First-principles data

compound & space group & method & D(E$_{F}$) [per eV per atom] \\
\hline
intermetallic FeRhPt$_{2}$ & P4/mmm & r2SCAN & 0.66 \\
SrY2In3 & P4/mmm & r2SCAN & 0.60 \\
La4Au2O & Cmce & r2SCAN & 0.86 \\
intermetallic SrRh$_{2}$Zn$_{5}$ & Immm & r2SCAN & 0.36 \\
Ti$_{2}$NiN (titanium nickel nitride) & Cmcm & r2SCAN & 0.81 \\
intermetallic BaNi & P6$_{3}$/mmc & r²SCAN+rVV10 & 0.67 \\
YbMn$_{4}$Cm$_{3}$O$_{12}$ & Pm & r²SCAN+U & 0.22 \\
Mg3CuAl3Si2 & P-62m & r2SCAN & 0.29 \\
Ni$_{8}$LaSrB$_{2}$ & P6/mmm, hexagonal & r2SCAN & 0.31 \\
intermetallic Sc$_{6}$Co$_{5}$Pt & Cmmm & r2SCAN & 0.35 \\
intermetallic YRuAl$_{4}$ & Pmma & r2SCAN & 0.31 \\
TaAs (tantalum arsenide) & I4$_{1}$md & r2SCAN & 0.045 \\
intermetallic LaY$_{5}$Sc$_{2}$ & Pbam & r2SCAN & 1.02 \\
CaPd$_{3}$As$_{2}$ (calcium palladium arsenide) & C2/m & r2SCAN & 0.40 \\
intermetallic MgPtAl & P$\bar{6}$2m & r2SCAN & 0.33 \\
intermetallic Ba$_{2}$AgSn & P2$_{1}$/m & r2SCAN & 0.66 \\
TiVAs (titanium vanadium arsenide) & Pnma & r2SCAN & 0.46 \\
intermetallic FePd$_{6}$Pt$_{3}$ & P2$_{1}$/m & r2SCAN & 1.01 \\
intermetallic Sc$_{2}$ZrAu$_{4}$Zn$_{2}$ & Amm2 & r2SCAN & 0.60 \\
intermetallic ScPd$_{4}$Ga$_{3}$ & R$\bar{3}$m & r2SCAN & 0.38 \\
Ag$_{2}$S (silver sulfide) & P2$_{1}$2$_{1}$2$_{1}$ & r2SCAN & 0.017 \\
BaAgIn$_{2}$Ge (barium silver indium germanide) & Imm2 & r2SCAN & 0.26 \\
Nb4FeSi & I422 & r2SCAN & 0.77 \\
intermetallic Sc$_{12}$Fe$_{6}$Sn & Im$\bar{3}$ & r2SCAN & 0.85 \\
intermetallic CaYAu$_{4}$ & Amm2 & r2SCAN & 0.50 \\
intermetallic BaSrAu$_{2}$In$_{2}$ & P$\bar{3}$m1 & r2SCAN & 0.81 \\
hcp Tc & - & r2SCAN & 0.90 \\
La$_{2}$NiIr$_{4}$As$_{3}$ (lanthanum nickel iridium arsenide) & P$\bar{4}$m2 & r2SCAN & 0.37 \\
Ni6AuZn2 & C2/m & r2SCAN & 0.93 \\
MnRh6Cu & P4/mmm & r2SCAN & 1.34 \\
CaRuIn4 & Cmcm & r2SCAN & 0.64 \\
Zr2Rh2Ga3 & C2/m & r2SCAN & 0.47 \\